Calculated properties

amorphous indium gallium zinc oxide with an atomic ratio of In:Ga:Zn = 1:3:6, Ga atom (bonded to 4 O; 3.50 Å from the defect) at an O vacancy (charge +2; the missing O was bonded to 1 In and 3 Zn; nearest metals Zn at 2.0 Å, Zn at 2.0 Å, In at 2.4 Å, Zn at 2.5 Å and Zn at 2.9 Å) by LAK on r²SCAN geometries (remark: such values missed their lab check; a learned potential made the glass) => nuclear quadrupole coupling constant C_Q of ⁷¹Ga -8.3 MHz
MgZnO2, Pmc2₁ phase, with 12.5% of Zn replaced by Al (2.6 × 10^21 cm^-3), ordered alloy phase, periodic dopants in the neutral charge state, undoped r2SCAN lattice vectors, spin-orbit effects omitted by r2SCAN (remark: the same calculation in HSE06 missed its lab check) => computed Eg(charged) − Eg(neutral) for the undoped host with as many extra electrons in jellium -0.062 eV, blue shift of the absorption edge of the undoped host at the same electron concentration in jellium 1.539 eV, electron optical effective mass (undoped host, same electron concentration, jellium background) 0.599 m_0, unscreened Drude plasma energy with the dopants replaced by jellium at the same free-electron density 2.47 eV
Si_Ga point defect in suspended monolayer GaTe by HSE06 (remark: such values missed their lab check) => (+/0) thermodynamic transition level above the valence band edge 1.64 eV, (+/0) thermodynamic transition level below the conduction band edge 0.53 eV, ε(+1/0) − E_vac -4.09 eV, (0/-) thermodynamic transition level above the valence band edge 1.96 eV, (0/-) thermodynamic transition level below the conduction band edge 0.21 eV, ε(0/-1) − E_vac -3.77 eV
MoO2Cl2(ads) on Cl-precovered Mo(321) with an Cl areal density of 7.2 × 10^14 cm⁻², lateral cell area: 1.11 nm² by RPBE//rev-vdW-DF2 (remark: the same calculation in rev-vdW-DF2 missed its lab check on clean surfaces; the layer rearranges into a higher form than its reference, and a lower one may exist; an adsorbed state may be short-lived; it may split as it lands) => change in adsorption energy relative to the clean surface (positive = weaker binding) 3.74 eV
Si–C bond oxidation by H2O2 in aqueous solution for the Si(OH)F2-CH3 cluster model of low-k organosilicate glass, stepwise oxidative pathway, 1 M etchant, 3 added explicit waters by ωB97M-V/C-PCM//B3LYP-D4 (remark: this method missed its lab check) => free energy of the pre-reaction complex with respect to the isolated reactants at 25 °C 25.2 kJ/mol, ΔG of the adduct intermediate with respect to the separate reactants at 25 °C 69.5 kJ/mol, ΔG of the product complex vs. separated reactants (25 °C) -312.4 kJ/mol
intermediate state of parallel-stacked bilayer GaS midway between the AbbA BccB and AbbA CaaC configurations, εxx = εyy = -2%, atomic planes listed from the bottom, A/B/C for anions and a/b/c for cations by r²SCAN+rVV10 (remark: not checked against measurements) => sliding energy measured from the AbbA BccB registry 11.73 meV per unit cell, vertical distance between the nearest atomic planes of adjacent layers 3.320 angstrom
pristine GaN(10-10), Cl atom (in CH3AlCl; bonded to Al, and to Ga of the surface) of reacted AlMe2Cl (split into CH3AlCl (on Ga and N) and CH3 (on Ga)), surface concentration Γ = 1.01 nm⁻² by r²SCAN on r²SCAN+rVV10 geometries (remark: other products may be lower) => ground-state QTAIM charge of Cl -0.75 e, net Bader charge of the core-ionized chlorine atom, core-hole charge included -0.02 e, screening electrons gained by the adsorbate with the core hole (Bader count, which overstates charge transfer) 0.22
zincblende indium monophosphide, Sb_In, uncharged by HSE06 (partly with r²SCAN force constants) + T-matrix (remark: not checked against measurements; from a small supercell, whose images affect the defect strongly; the force constants are rough) => lowest phonon scattering resonance frequency (sharp or broad) from phase-shift analysis 1.3 THz